According to r²SCAN on r²SCAN+rVV10 geometries, a surface Hf atom (bonded to 6 O, and to C of the adsorbate; 1.6 Å below the adsorbate-free surface's top heavy atom) beside intact adsorbed hexafluorobutadiene on hydroxylated monoclinic HfO2(-111) surface (2.3 terminal OH/nm², 2.3 bridging OH/nm²) (surface concentration Γ = 0.76 nm⁻²) (remark: a bond of the surface opens) has a Bader charge of Hf (ground state) of 2.59 e and a Bader charge of Hf (with the core hole, counting its charge) of 2.68 e.